First-principles data

Compound, System, Functional, Remark, Result
low-density a-InGaZnO4 (ρ = 5.53 g/cm³), "O atom (bonded to 1 In and 2 Ga; 2.97 Å from the defect) at an O vacancy holding one H (charge -1; as H on metal; the missing O was bonded to 1 Ga and 2 Zn; nearest metals Ga at 1.8 Å, Zn at 2.1 Å, Zn at 2.6 Å, In at 2.9 Å and Ga at 3.1 Å)", DFT-r2SCAN, "not checked against measurements; a learned potential made the glass; the structure isn't a minimum in HSE06; it may ionize in a larger cell; metals trap two of the electrons, and in HSE06 such forms are almost never as stable as charge +1; includes a lasting rearrangement of the glass; without the cell's charged background, about 0.2 eV higher per unit of positive charge; with the core hole its sign may differ", initial-state chemical shift of the O 1s binding energy from its mean in the defect-free film 0.47 eV; initial-state ΔBE(O 1s) vs. the same atom without the defect 0.00 eV
Σ83 (735)[11-2] symmetric tilt grain boundary in bcc Mo, -, DFT-PBEsol, not checked against measurements; the work of separation may be too high; may not be converged, separation work 4.73 J m-2
"Ru(0001), with a quarter layer of O in hcp hollows (2×2)", "surface Ru atom (bonded to H, O and 9 Ru; 1.1 Å below the adsorbate-free surface's top heavy atom; one of 2 alike) beside the adsorbed product of the step N2H4 → NHNH2* + H* (N2H4 dissociates at a bond to H), coverage 0.99 per nm²", r2SCAN+rVV10, the product may have lower forms, internuclear distance of the ruthenium-hydrogen bond 1.89 Å; internuclear distance of the ruthenium-oxygen bond 2.02 Å; d_min(Ru–Ru) 2.55 Å; length of the longest ruthenium–ruthenium bond 2.85 Å
gaseous AsClBr, name: bromochloroarsenic, PBE0-D3(BJ)//ωB97X-D3(BJ), not checked against measurements, vertical ionization energy 8.64 eV; adiabatic IE 8.54 eV; vertical electron affinity 1.53 eV